DFT results

At the r²SCAN+U level, Rb2MnF6 (space group P63mc) shows a density of 3.89 g/cm^3. As measured, Rb2MnF6 (P63mc) has a density of 3.98 g/cm³ (hexagonal, K2MnF6 type, X-ray density).
At the r2SCAN level, tetragonal Ca2CoRu3Si4 (space group P-4m2, #115) shows an atomic volume of 16.4 Å³ per atom.
According to r²SCAN+rVV10, tetragonal FeLiSe2 (space group I-42d, #122) has a net magnetization of 0.00 μ_B/atom.
According to r2SCAN, trigonal Co3Na2S6 (space group P-31m, #162) has a S p contribution to the DOS at the Fermi level of 61 %.
At the RPBE against the same mixture level, orthorhombic AlCaF5 (space group Pnma, #62) (compare: mixture) shows a RPBE energy relative to the mixture of competing phases of -31 meV atom⁻¹.
At the r2SCAN level, SrO (space group P63/mmc) shows a formation energy of -2.88 eV per atom. Measurements on SrO (Fm-3m) find a formation enthalpy of -590.6 kJ/mol (298.15 K).
According to r²SCANh, hexagonal BaO4SiZn (space group P63, #173) has an atomic volume of 14.8 Å³ per atom.
At the r2SCAN level, orthorhombic Co6PdPt (space group Pmma, #51) shows a formation energy of -0.05 eV per atom.
According to r²SCAN+rVV10, TaNb2MoS2 (space group P4mm) has a formation energy of -0.76 eV per atom.
According to r²SCAN+U, tetragonal Co2O5S (space group I41/amd, #141) has a maximum altermagnetic spin splitting of 0.22 eV, an average AM spin splitting of 0.048 eV and an energy of the lowest non-altermagnetic order relative to the lowest altermagnetic order of 0.8 meV per magnetic atom.
According to r²SCAN+D4, C3S2BrCl3 (space group P21/m) has a calculated Eg of 1.50 eV.
At the r²SCAN+rVV10 level, Cs3Sn3Bi (space group P63) shows a calculated Eg of 1.12 eV.
According to r2SCAN, orthorhombic As2K2Pd (space group Cmcm, #63) has a net magnetization of 0.11 μ_B/atom.
According to r2SCAN, LaRh2H4 (space group I41/a) has an atomic volume of 10.5 Å³ per atom.
According to r²SCAN+rVV10, tetragonal I2SV2 (space group I4/mmm, #139) has a maximum on-site magnetic moment of 2.26 μ_B, a magnetization of 0.00 T and a FM stabilisation energy against the most favourable competing order of -160 meV per magnetic atom.
At the HSE06 level, monoclinic Cl6Li2Tc (space group C2/m, #12) shows a calculated Eg of 3.26 eV.
At the r2SCAN level, MnV2O5 (space group Cmcm) shows an atomic volume of 13.0 Å³ per atom.
According to PBE0, tetragonal CsF5Sn (space group P4/mmm, #123) has a calculated Eg of 7.91 eV.
At the r2SCAN level, monoclinic AlO4V (space group C2/m, #12) shows a calculated Eg of 3.44 eV.
At the r²SCAN+rVV10 level, PbB2O3F2 (space group P31m) shows a bulk modulus B0 of 85 GPa.
According to r2SCAN, cubic Ag3S4Ta (space group P-43n, #218) has a density of 5.89 g/cm^3, a decomposition energy (negative if stable) of 85 meV atom⁻¹ and a cohesive energy of 4.04 eV per atom.
At the r2SCAN level, hexagonal CuGdSn (space group P63mc, #186) shows a rigidity modulus of 54 GPa and an E-modulus of 133 GPa.
At the r2SCAN level, orthorhombic Ga2InLa2 (space group Pmmm, #47) shows a density of 6.56 g/cm^3, a decomposition energy (negative if stable) of 26 meV atom⁻¹, a cohesive energy of 3.91 eV per atom and a total DOS at the Fermi energy of 0.65 per eV per atom.
According to HSE06, monoclinic CoCuO6Te2 (space group P21/c, #14) has a calculated Eg of 2.92 eV.
According to r²SCAN+rVV10, trigonal Ca2Cl5Ge2I (space group P-3m1, #164) has a formation energy of -1.83 eV per atom.
According to r²SCAN+rVV10, Mg4CdS5 (space group R-3m) has a net magnetization of 0.00 μ_B/atom.
At the an optimally tuned hybrid (PBE-based) level, monoclinic F3O3PSr2 (space group Cc, #9) shows a tuned short-range Fock exchange fraction α of 36.5 % and a quadratic spread of the Wannier function used to tune the functional of 1.52 Å².
According to r²SCAN+rVV10, alpha-Cl9Cs3Sb2 (space group P-3m1, #164) has a density of 3.55 g/cm^3, a decomposition energy (negative if stable) of -17 meV atom⁻¹ and a cohesive energy of 3.13 eV per atom.
At the r2SCAN level, CsPH2 (space group P21) shows a density of 3.07 g/cm^3, a decomposition energy (negative if stable) of -50 meV atom⁻¹ and a cohesive energy of 2.57 eV per atom.
At the r2SCAN level, Mn2Ni4Al2H (space group P4mm) shows an atomic volume of 10.9 Å³ per atom.
According to r2SCAN, cubic AgBr6Cs2Gd (space group Fm-3m, #225) has a formation energy of -1.82 eV per atom.
According to HSE06, tetragonal CaF6Po (space group P42/m, #84) has a net magnetization of 0.00 μ_B/atom.